compound & case & functional & remark & result \\
\hline
amorphous Ga-Zn oxide (Ga:Zn = 1:1) & O atom (bonded to 1 Ga and 2 Zn at 1.80 to 1.91 Å), defect-free, quenched sample 8 & HSE06 on r²SCAN geometries & such values missed their lab check; a learned potential made the glass & ¹⁷O QCC (C_Q) 5.25 MHz \\
amorphous ternary oxide containing indium and zinc in a mole ratio of 1 to 1 & Zn atom (bonded to 4 O; to 5 O without the defect; 2.54 Å from the defect) at an O vacancy (charge +2; the missing O was bonded to 2 In and 2 Zn; nearest metals Zn at 2.1 Å, In at 2.3 Å, Zn at 2.5 Å, In at 3.0 Å and In at 3.6 Å) & r²SCAN & such values missed their lab check; a learned potential made the glass; includes a lasting rearrangement of the glass & ⁶⁷Zn NMR quadrupolar coupling parameter C_Q 18.6 MHz; η (EFG) 0.63 \\
α-cristobalite SiO2(101) with 4.9 single silanols per nm² & Ga atom (bonded to O and 2 C, and to O of the surface) of intact adsorbed GaMe2(OiPr), coverage 0.61 per nm² & r²SCAN ΔSCF on r²SCAN+rVV10 geometries & not checked against measurements & core-level Ga 2p3/2 binding-energy shift (relative to Ga bonded to O and 2 C in gaseous GaMe2(OiPr)) -0.25 eV; initial-state part of the Ga 2p3/2 shift (relative to Ga bonded to O and 2 C in gaseous GaMe2(OiPr)) 0.36 eV; final-state (screening) part of the Ga 2p3/2 shift (relative to Ga bonded to O and 2 C in gaseous GaMe2(OiPr)) -0.61 eV \\
hydroxylated alpha-phase Al$_{2}$O$_{3}$ (0001) with 15.3 × 10¹⁴ bridging OH groups per cm² & O atom (in CH3AlClO3; bonded to O and Al; accepting an H bond from O) of the adsorbed product of the step O-AlMeCl* + O3 → O-AlCl(OOOMe)* (earlier: AlMe2Cl monomer binds at O-H and loses Me as CH4), coverage 0.73 per nm² & PBEsol ΔSCF on r²SCAN+rVV10 geometries & not checked against measurements; the product may have lower forms; less sure, as electrons probably drifted into a level that the hole pulls down & O 1s binding energy minus that of O bonded to O in gaseous O$_{3}$ -5.60 eV \\
amorphous ternary oxide containing gallium and zinc in a mole ratio of 2 to 1 & Zn atom (bonded to 5 O; to 4 O without the defect; 2.46 Å from the defect) at an O vacancy (charge +2; the missing O was bonded to 2 Ga and 1 Zn; nearest metals Ga at 2.0 Å, Ga at 2.3 Å, Zn at 2.5 Å, Ga at 3.1 Å and Ga at 3.4 Å) & r²SCAN & such values missed their lab check; a learned potential made the glass; includes a lasting rearrangement of the glass & ⁶⁷Zn NMR quadrupolar coupling parameter C_Q -25.1 MHz; η (EFG) 0.47 \\
tetragonal PTO & strontium dopant on a lead site, with the pure elements as reservoirs & rev-vdW-DF2 with HSE06 band edges & not checked against measurements & defect formation energy at mid-gap -4.29 eV; q minimizing the formation energy E$_{f}$(q) at E$_{F}$ = E$_{g}$/2 above the VBM 0.00 e \\
the gas-phase ligand exchange HfI4 + SiH(CH3)3 → HfHI3 + SiI(CH3)3 & - & ωB97M-V//ωB97X-D3(BJ) & not checked against measurements & ΔH‡ (298 K, singlet path, vs. separated reactants) 90.2 kJ mol⁻¹ \\
amorphous Si2N2O with 1.7 NH2, 3.4 OH and 3.4 NH per nm² & etch step (*NH)(*O)Si(OH)2 + H2O(g) → (*O)Si(OH)3 + *NH2 (H2O breaking the Si-N back bond, with a neighbouring group of the surface as the proton's relay; once the site has reacted with 1 H2O), at the Si that starts bonded to O at 1.62, O at 1.63, O at 1.66 and N at 1.71 Å, whose 1.71 Å bond breaks, 1.18 nm² cell & r²SCAN+rVV10 & its edge-sharing tetrahedra may be unusually reactive; one patch of a glass that a learned potential made; one site of one small amorphous model; the surface is metastable, as it has a lower form & change in the slab's outward dipole per simulation cell from the unreacted surface to the products before desorption 0.05 e Å \\